Computed values

formula & case & method & charge of the central Ge in Knizia's intrinsic atomic orbital scheme [e] & IAO charge on the leaving Si [e] \\
\hline
intermediate in the aqueous oxidation of the Ge-Si bond of Ge(OH)3-SiH3 (a cluster model of SiGe) by peracetic acid & 3 further explicit waters, etchant at 1 mol/L, multistep oxidation; at this point: with the bond broken and nothing in its place & ωB97M-V/SMD//B3LYP-D4 & 0.86 & 1.01 \\
third transition state in the aqueous cleavage of the Ge-Si bond of Ge(SiH$_3$)(OH)$_2$-SiH$_3$ (a cluster model of SiGe) by water & 4 further explicit waters, in pure water, associative path; at this point: H transfer & ωB97M-V/SMD//B3LYP-D4 & 1.32 & -0.04 \\